| Crystal | Space group | Functional | Result | experimental value |
|---|---|---|---|---|
| periclase (magnesium oxide) | - | r2SCAN | mean linear thermal expansion at 300 K in the full quasi-harmonic approximation by r2SCAN 11.2 10⁻⁶/K; share of the positive part of the expansion at 300 K that modes with a negative Grüneisen parameter cancel, by r2SCAN 0.00 % | linear thermal expansion coefficient = 13.8 10⁻⁶/K (NaCl type) |
| MnGeO4 | #65 | r2SCAN | mean linear thermal expansion at 300 K in the full quasi-harmonic approximation by r2SCAN 5.2 10⁻⁶/K; share of the positive part of the expansion at 300 K that modes with a negative Grüneisen parameter cancel, by r2SCAN 1 % | - |
| hexagonal vanadium diboride | - | r2SCAN | mean linear thermal expansion at 300 K in the full quasi-harmonic approximation by r2SCAN 6.1 10⁻⁶/K; share of the positive part of the expansion at 300 K that modes with a negative Grüneisen parameter cancel, by r2SCAN 0.00 % | linear thermal expansion coefficient = 7.6 10⁻⁶/K |
| Nd2Cu3Zn3Ge3 | #189 | r2SCAN | mean linear thermal expansion at 300 K in the full quasi-harmonic approximation by r2SCAN 17.7 10⁻⁶/K; share of the positive part of the expansion at 300 K that modes with a negative Grüneisen parameter cancel, by r2SCAN 0.00 %; product of Young's modulus and the square of r2SCAN's mean linear expansion at 300 K 30.2 J/(m³ K²) | - |